{"compound": "CH3C(O)CHCCH2 adsorbed on Al/Cu-terminated η2-CuAl(001) (axes b < c < a)", "method": "r2SCAN+rVV10//rev-vdW-DF2", "remark": "the same calculation in rev-vdW-DF2 missed its lab check on binding energies", "harmonic ΔG_ads at 200 °C, 10 Pa [eV]": -1.94, "harmonic ΔG_ads at 300 °C, 10 Pa [eV]": -1.63, "harmonic ΔG_ads at 400 °C, 10 Pa [eV]": -1.33}